First-principles data

crystal & symmetry & system & functional & remark & result \\
\hline
substrate-free Hf$_{0.5}$Zr$_{0.5}$O$_{2}$ film 3 cation layers thick, cut parallel to the (101) plane of the tetragonal P42/nmc crystal & - & indexed on a 3.6 × 3.6 × 5.2 Å cell, Hf and Zr in alternate planes, with 4 H2O taken up on each face per 45 Å² cell & one-shot HSE06 on r2SCAN+rVV10 orbitals and geometries & the same calculation in r2SCAN+rVV10 missed its lab check; the bare film is only metastable; it may have no barrier to the lower form; only metastable & binding energy per adsorbed H$_{2}$O relative to the pristine film (negative for favorable binding) -0.956 eV \\
cubic OsSi & Pm$\bar{3}$m & free-standing 1.52 nm diameter [100] nanowire, 42 atoms per repeat, as Os21Si21, 300 K, current along the wire & PBEsol on rescaled r2SCAN geometries & not checked against measurements & conductance in the ballistic limit 15.1 G₀; Sharvin conductance per unit area 0.647 ×10¹⁵ S/m²; ballistic G/A as a fraction of the bulk value 1.46; conductivity relative to bulk at the same constant relaxation time 0.633 \\
cubic Al$_{4}$Sb$_{3}$As & P$\bar{4}$3m & Cl replacing As, an ordered alloy & r2SCAN+rVV10 & - & nearest-neighbour Cl–Al distance, charge state +2 2.43 Å; displacement of Cl from the lattice site in charge state +2 0.41 Å; nearest-neighbour Cl–Al distance, charge state 0 2.38 Å; displacement of Cl from the lattice site in charge state 0 1.14 Å \\
amorphous In-Ga-Zn oxide (In:Ga:Zn = 3:1:2) & - & In atom (neighbours O at 2.12, 2.12, 2.15 and 2.29 Å; H at 2.05 Å; nearest metal Zn at 3.21 Å; 2.05 Å from the defect) at an O vacancy with one H 2.2 Å away (charge 0; as H on metal; the missing O was bonded to 2 In and 1 Ga; the metals nearest to the vacant site are Ga at 1.7 Å, In at 2.0 Å, In at 2.4 Å, Ga at 3.4 Å and Zn at 3.5 Å) & LAK on r2SCAN geometries & a learned potential made the glass; this form is never the stable one in HSE06 & integrated s spin density within the atom's PAW sphere 0.006 electrons; l = 1 projected spin population in the atom's PAW augmentation sphere 0.013 electrons; d-orbital spin population in the atom's PAW sphere 0.007 electrons \\
the reaction SiClF* → SiF* + Cl* on Mo/Si-terminated tetragonal MoSi2(110) & - & - & optB88-vdW//rev-vdW-DF2 & not checked against measurements & energy change of the surface reaction, each species adsorbed on its own -0.21 eV \\
silicon in place of an ruthenium atom in amorphous Ru$_{72}$B$_{28}$ & - & mean over sites & RPBE on r2SCAN geometries & not checked against measurements; a learned potential made the glass; some hops differ from the host atom's; sites were chosen for an easy hop of the host's atom & dopant–vacancy pair binding energy, adjacent Ru vacancy, positive if attractive 0.09 eV \\
non-crystalline In-Ga oxide of metal composition In:Ga = 3:1 & - & O atom (bonded to 4 In; 2.75 Å from the defect) at interstitial H (charge -1; as H on metal; nearest metals In at 1.8 Å, In at 1.9 Å, In at 2.9 Å, In at 3.2 Å and In at 3.3 Å) & r²SCAN & such values missed their lab check; a learned potential made the glass; usually not the lowest form at this charge & oxygen-17 quadrupolar coupling C_Q 1.95 MHz; EFG tensor asymmetry 0.78 \\
W adsorbed on free-standing single-layer 2H-WSe$_{2}$ with 2% biaxial compressive strain & - & - & rev-vdW-DF2 & the same atoms are lower as another defect; its spin or shape changed in this method; such values missed their lab check & (+/0) donor level above the valence band 0.27 eV; (+/0) donor level below the conduction band 1.28 eV; (+1/0) charge transition level relative to the vacuum level -4.97 eV; (0/-) acceptor level above the valence band 1.63 eV; (0/-) acceptor level below the conduction band -0.08 eV; (0/-1) charge transition level relative to the vacuum level -3.61 eV \\